Calculated properties

Crystal  System  Functional  Remark  Gibbs energy rise at 25 °C (between the two points that set ωB97M-V's barrier) [kJ/mol]
aqueous cleavage of the Al-O bond of Al(OH)2(H2O)-OSi(OH)3 (a cluster model of a silicate of Al) by HO2⁻ (keeping its O-O bond)  explicit solvation by 3 further H2O, 1 mol dm⁻³ etchant, mechanism in which the metal first coordinates the new ligand  B3LYP-D4/C-PCM  this method missed its lab check; the metal has fewer neighbors than in many solids, so may react far more easily than its film; the metal may hold too few waters; ωB97M-V's barriers on metals are below measured ones; forms with a further bridge, which can be much lower, were left out  68.2
breaking of the Ge-H bond by aqueous OH⁻ in germanium modeled as the cluster Ge(GeH3)(OH)2-H  1 M etchant, 3 more waters treated explicitly, associative channel  B3LYP-D4/C-PCM  this method missed its lab check; ωB97M-V's barriers for Ge and SiGe are far above those from measured etch rates  111.9
aqueous cleavage of the In-N bond of [In(OH)3-NH2]⁻ (a cluster model of InN in an alkali) by F⁻  explicit solvation by 3 further H2O, 1 mol dm⁻³ etchant, mechanism in which the metal first coordinates the new ligand  B3LYP-D4/C-PCM  this method missed its lab check; continuum solvation is poor at so high a charge; the metal has fewer neighbors than in many solids, so may react far more easily than its film; the metal may hold too few waters; ωB97M-V's barriers on metals are below measured ones  29.2
aqueous Ge-O scission with HCl as the etching species (Ge(OH)3-OGeH3 cluster for GeO2)  with 3 extra water molecules treated explicitly, 1 mol L⁻¹ preassembled etchant, via an associative pathway  B3LYP-D4/C-PCM  this method missed its lab check  25.9
the aqueous cleavage of the Si-Si bond of Si(SiH3)3-SiH3 (a cluster model of silicon) by water  3 further explicit waters, in pure water, direct path with no adduct  B3LYP-D4/C-PCM  this method missed its lab check  169.2
the aqueous cleavage of the Si-O bond of Si(OH)3-OSiH3 (a cluster model of SiO2) by H3PO4  3 further explicit waters, etchant at 1 mol/L, associative path  B3LYP-D4/C-PCM  this method missed its lab check  71.1